Al₃LuSc₂O₉ [P3m1] | HSE06 | ρ 4.581 g cm⁻³ | mean nearest-neighbour (NN) spacing 1.905 Å | a-axis lattice constant 3.171 Å | unit-cell edge length c 20.39 Å | avg. NN distance at the Al site (7 neighbors) 2.343 Å
Cd₂Hg₄S₃Se₃ [P3m1] | r2SCAN | c44 12.16 GPa | ν (Hill average) 0.377 | speed of sound (longitudinal, polycrystalline) 3.283 km s⁻¹ | S-wave velocity of the polycrystalline material 1.458 km s⁻¹ | θ_D from the mean sound velocity 162.0 K
NaPbCoH₆ [F4̄3m] | optB88-vdW (remark: doubtful) | hole effective mass (harmonic mean over directions) 2.116 mₑ
Cu₅AgP [P4/mmm] | PET-OMat-S (machine-learned potential) | lowest optical phonon frequency at Γ (imaginary shown as negative) 92.23 cm^-1